First-principles data

Compound	Space group	Method	Result
Sc14HfNb	Amm2, #38	r2SCAN	average Bader volume of Sc 20.9 Å3; average Bader volume of Hf 40.8 Å3; average Bader volume of Nb 45.1 Å3
zinc-blende BeSe	F-43m	r2SCAN	average Bader volume of Be 2.3 Å3; average Bader volume of Se 32.1 Å3
Zn2(SeO4)(TeO3)	P21	r2SCAN	average Bader volume of Zn 9.8 Å3; average Bader volume of Te 19.3 Å3; average Bader volume of Se 8.2 Å3; average Bader volume of O 14.6 Å3
Sr3InGa	C2/m, #12	r2SCAN	average Bader volume of Sr 26.9 Å3; average Bader volume of In 61.5 Å3; average Bader volume of Ga 45.1 Å3
Li2AcUF8	I-4, #82	r²SCAN+U	average Bader volume of Li 3.1 Å3; average Bader volume of Ac 20.6 Å3; average Bader volume of U 18.7 Å3; average Bader volume of F 15.6 Å3
Ba4Mn2O7	Cmce, #64	r²SCAN+U	average Bader volume of Ba 23.5 Å3; average Bader volume of Mn 9.7 Å3; average Bader volume of O 14.1 Å3
Ba2HIO6	Cm, #8	r2SCAN	average Bader volume of Ba 23.4 Å3; average Bader volume of H 2.3 Å3; average Bader volume of I 8.5 Å3; average Bader volume of O 15.0 Å3
Ba2ScO4	I4/mmm, #139	r2SCAN	average Bader volume of Ba 24.0 Å3; average Bader volume of Sc 8.1 Å3; average Bader volume of O 15.1 Å3
La3PtCu	P-1, #2	r2SCAN	average Bader volume of La 28.8 Å3; average Bader volume of Pt 32.1 Å3; average Bader volume of Cu 26.8 Å3
Ca2Pt4Al3	Cmce, #64	r2SCAN	average Bader volume of Ca 12.5 Å3; average Bader volume of Pt 28.7 Å3; average Bader volume of Al 6.8 Å3
YCrIrO6	P-31c, #163	r²SCAN+U	average Bader volume of Y 12.8 Å3; average Bader volume of Cr 7.3 Å3; average Bader volume of Ir 10.7 Å3; average Bader volume of O 12.9 Å3
La2IrZn	Amm2, #38	r2SCAN	average Bader volume of La 24.8 Å3; average Bader volume of Ir 31.1 Å3; average Bader volume of Zn 22.4 Å3
Ca2Ni3Ge5	Ibam, #72	r2SCAN	average Bader volume of Ca 13.0 Å3; average Bader volume of Ni 14.9 Å3; average Bader volume of Ge 19.2 Å3
dicesium neptunyl tetrachloride	C2/m, #12	r²SCAN+U	average Bader volume of Cs 38.3 Å3; average Bader volume of Np 15.9 Å3; average Bader volume of O 19.5 Å3; average Bader volume of Cl 33.6 Å3
C20H16Br2CuN8S2	P-1	r²SCAN+rVV10	average Bader volume of Cu 15.4 Å3; average Bader volume of C 9.6 Å3; average Bader volume of N 12.5 Å3; average Bader volume of H 6.3 Å3; average Bader volume of S 24.5 Å3; average Bader volume of Br 38.8 Å3
CaCuScSe3	Cmcm	r2SCAN	average Bader volume of Ca 14.1 Å3; average Bader volume of Cu 13.6 Å3; average Bader volume of Sc 10.8 Å3; average Bader volume of Se 30.3 Å3